Calculated properties

Within LC-ωPBE-D3(BJ)/SMD//B3LYP-D4, the aqueous cleavage of the Ga-O bond of Ga(OH)2(H2O)-OSn(OH)3 (a cluster model of an oxide of In, Ga, Zn or Sn, such as IGZO or ITO) by water (3 further explicit waters, in pure water, hydrolysis) (remark: this method missed its lab check; the metal has fewer neighbors than in many solids, so may react far more easily than its film; the metal may hold too few waters; ωB97M-V's barriers on metals are below measured ones; forms with a further bridge, which can be much lower, were left out) is found to have a Δ‡G at 25 °C (greatest increase from the reactants or any preceding local minimum) of 27.6 kJ/mol and a log10 of the Eyring rate constant per bond (s⁻¹) in pure water at 25 °C of 8.0.

Within LC-ωPBE-D3(BJ)/SMD//B3LYP-D4, the aqueous cleavage of the Si-H bond of Si(BH3⁻)(SiH3)(OH)-H (a cluster model of silicon with boron) by F⁻ (3 further explicit waters, etchant at 1 mol/L, an alternative to the lowest path found, associative path) (remark: this method missed its lab check; continuum solvation is poor at so high a charge) is found to have a Δ‡G at 25 °C (greatest increase from the reactants or any preceding local minimum) of 117.9 kJ/mol.

Within ωB97M-V/SMD//B3LYP-D4, Ga–P bond cleavage in Ga(OH)₂(H₂O)-PH₂ (a cluster model of GaP) by OH⁻ in aqueous solution (4 further explicit waters, etchant at 1 mol/L, an alternative to the lowest path found, hydrolysis) (remark: this method missed its lab check; the metal has fewer neighbors than in many solids, so may react far more easily than its film; the metal may hold too few waters; ωB97M-V's barriers on metals are below measured ones) is found to have a Δ‡G at 25 °C (greatest increase from the reactants or any preceding local minimum) of 104.5 kJ/mol.

Within LC-ωPBE-D3(BJ)/SMD//B3LYP-D4, Ge–Si bond cleavage in GeHF₂-SiH₃ (a cluster model of SiGe) by HF₂⁻ in aqueous solution (3 further explicit waters, etchant at 1 mol/L, an alternative to the lowest path found, associative path) (remark: this method missed its lab check; rough, as a constrained structure stands in for a saddle; ωB97M-V's barriers for Ge and SiGe are far above those from measured etch rates) is found to have a Δ‡G at 25 °C (greatest increase from the reactants or any preceding local minimum) of 165.9 kJ/mol.

Within LC-ωPBE-D3(BJ)/SMD//B3LYP-D4, MoO₂(OH)–OMoO₂OH + H₃O⁺(aq) (Mo–O acid hydrolysis, MoO₃ cluster model) (3 further explicit waters, etchant at 1 mol/L, hydrolysis) (remark: this method missed its lab check; rough, as its top isn't a saddle; probably too high, as the hydronium must stay beside the bond; the metal has fewer neighbors than in many solids, so may react far more easily than its film; the metal may hold too few waters; ωB97M-V's barriers on metals are below measured ones; forms with a further bridge, which can be much lower, were left out) is found to have a Δ‡G at 25 °C (greatest increase from the reactants or any preceding local minimum) of 55.8 kJ/mol and a base-10 logarithm of the per-bond Eyring rate in s⁻¹ at 25 °C and an etchant concentration of 1 mol L⁻¹ of 3.0.

Within r2SCAN-D4/SMD//B3LYP-D4, Si–F bond rupture in liquid water by H2O attack on Si(SiH₃)₃–F (a model cluster for halogen-etched Si) (6 further explicit waters, in pure water, associative path) (remark: this method missed its lab check) is found to have a Δ‡G at 25 °C (greatest increase from the reactants or any preceding local minimum) of 50.9 kJ/mol and a log10 of the Eyring rate constant per bond (s⁻¹) in pure water at 25 °C of 3.9.

the aqueous cleavage of the Zn-O bond of Zn(OH)(H2O)2-OZn(OH)(H2O)2 (a cluster model of an oxide of In, Ga, Zn or Sn, such as IGZO or ITO) by oxalic acid (3 further explicit waters, etchant at 1 mol/L, a path on which the metal first binds the new group) was studied in PBE0-D3(BJ)/SMD//B3LYP-D4 (remark: this method missed its lab check; the metal has fewer neighbors than in many solids, so may react far more easily than its film; the metal may hold too few waters; ωB97M-V's barriers on metals are below measured ones; forms with a further bridge, which can be much lower, were left out), where its Δ‡G at 25 °C (greatest increase from the reactants or any preceding local minimum) equals 20.2 kJ/mol and its base-10 logarithm of the per-bond Eyring rate in s⁻¹ at 25 °C and an etchant concentration of 1 mol L⁻¹ equals 9.3.

Si-Si scission by H2O(l) (Si model cluster: SiH₂(OH)-SiH(SiH₃)₂) (3 further explicit waters, in pure water, an alternative to the lowest path found, associative path) was studied in PBE0-D3(BJ)/SMD//B3LYP-D4 (remark: this method missed its lab check), where its Δ‡G at 25 °C (greatest increase from the reactants or any preceding local minimum) equals 81.2 kJ/mol.

the splitting of the germanium model compound GeH(GeH₃)(OH)-GeH₃ at the Ge-Ge bond by the OH⁻ anion in water (3 further explicit waters, etchant at 1 mol/L, an alternative to the lowest path found, direct path with no adduct) was studied in ωB97M-V/SMD//B3LYP-D4 (remark: this method missed its lab check; ωB97M-V's barriers for Ge and SiGe are far above those from measured etch rates), where its Δ‡G at 25 °C (greatest increase from the reactants or any preceding local minimum) equals 78.8 kJ/mol.

Si-O scission by OH⁻(aq) in Si(OH)₃-OGa(OH)₂(H₂O) (Ga silicate cluster) (3 further explicit waters, etchant at 1 mol/L, an alternative to the lowest path found, associative path) was studied in ωB97M-V/C-PCM//B3LYP-D4 (remark: this method missed its lab check; the metal has fewer neighbors than in many solids, so may react far more easily than its film; the metal may hold too few waters; forms with a further bridge, which can be much lower, were left out), where its Δ‡G at 25 °C (greatest increase from the reactants or any preceding local minimum) equals 116.2 kJ/mol.

Within PBE0-D3(BJ)/SMD//B3LYP-D4, SiF₃–OSi(OH)₂F + H₃O⁺(aq) (Si–O acid hydrolysis, SiO₂ cluster model) (3 further explicit waters, etchant at 1 mol/L, an alternative to the lowest path found, associative path) (remark: this method missed its lab check; probably too high, as the hydronium must stay beside the bond) is found to have a Δ‡G at 25 °C (greatest increase from the reactants or any preceding local minimum) of 73.2 kJ/mol.

Within r2SCAN-D4/SMD//B3LYP-D4, aqueous-phase Si–Cl bond breaking induced by the OH⁻ ion in SiH₂(SiH₃)–Cl (model cluster for halogen-etched silicon) (3 further explicit waters, etchant at 1 mol/L, direct path with no adduct) (remark: this method missed its lab check; rough, as its top isn't a saddle) is found to have a Δ‡G at 25 °C (greatest increase from the reactants or any preceding local minimum) of 28.3 kJ/mol and a base-10 logarithm of the per-bond Eyring rate in s⁻¹ at 25 °C and an etchant concentration of 1 mol L⁻¹ of 7.8.